First-principles data

Q: What does DFT-r2SCAN give for Ga-site Cd (Cd_{Ga}) in ordered IrIn1.25Ga0.75 (P-43m, #215) (site fraction 1/6)?
A: The substitution energy is 0.56 eV.

Q: What does DFT (LDA) give for Se-site Bi (Bi_{Se}) (next to 3 Mo) in TaMoSe4 (P-6m2, #187) (site fraction 1/16) (remark: doubtful: it includes the strain energy of another functional's geometry)?
A: The substitution energy is 2.07 eV.

Q: What does MACE-MPA-0 (machine-learned potential) give for Zr-site Sn (Sn_{Zr}) (6-fold site) in Zr4Ni2N (Fd-3m, #227) (site fraction 1/16)?
A: The substitution energy is -0.37 eV.

Q: What does DFT-r2SCAN give for N substituting for Ge in GeSi5 (P2/m) (1 in 4) (remark: doubtful: it includes the strain energy of another functional's geometry)?
A: The substitution energy is 1.73 eV.

Q: What does MACE-MPA-0 (machine-learned potential) give for Pb substituting for Na in NaCu2 (Fd-3m) (1 in 8)?
A: The substitution energy is -0.07 eV.

Q: What does DFT-PBEsol give for Si-site Al (Al_{Si}) (site 1 of 4) in TiTaSi4 (C2, #5) (site fraction 1/20)?
A: The substitution energy is -0.22 eV.

Q: What does revPBE give for Mo substituting for V in AuAlV2O7 (C2) (1 in 6) (remark: doubtful: it includes the strain energy of another functional's geometry)?
A: The substitution energy is 2.31 eV.

Q: What does MACE-MPA-0 (machine-learned potential) give for Se-site Cl (Cl_{Se}) (site 1 of 2) in Cd3SeTe2 (P3m1, #156) (site fraction 1/6)?
A: The substitution energy is -0.11 eV.

Task: estimate the DFT-PBEsol result for Sn-site Al (Al_{Sn}) in ordered Sn0.25Si0.75 (P-4m2, #115) (site fraction 1/8).
Answer: substitution energy 0.20 eV

Task: estimate the SCAN result for Mo substituting for V in VCoSb (F-43m) (1 in 8) (remark: doubtful: it includes the strain energy of another functional's geometry).
Answer: substitution energy 1.01 eV

Q: What does DFT (LDA) give for Sc-site Pb (Pb_{Sc}) in ScIn2AlO6 (R3, #146) (site fraction 1/4) (remark: doubtful: it includes the strain energy of another functional's geometry)?
A: The substitution energy is 7.84 eV.

Task: estimate the DFT-PBEsol result for Si substituting for P (next to 1 Ga and 3 In) in In3Ga3P2As4 (Pm) (1 in 4) (remark: doubtful).
Answer: substitution energy 1.46 eV

Task: estimate the DFT-r2SCAN result for Cu substituting for Ni in RuCoNi2Si8 (Cmmm) (1 in 4) (remark: doubtful: it includes the strain energy of another functional's geometry).
Answer: substitution energy 1.53 eV

Task: estimate the DFT-PBE result for Nb substituting for W in WMoSi4 (P4/mmm) (1 in 4).
Answer: substitution energy -0.40 eV

Task: estimate the DFT-PBE result for Li-site Cd (Cd_{Li}) in LiAgF2 (I-42d, #122) (site fraction 1/8).
Answer: substitution energy 2.89 eV

Task: estimate the DFT-r2SCAN result for La-site Zr (Zr_{La}) in La2Zn17 (R-3m, #166) (site fraction 1/4).
Answer: substitution energy 1.26 eV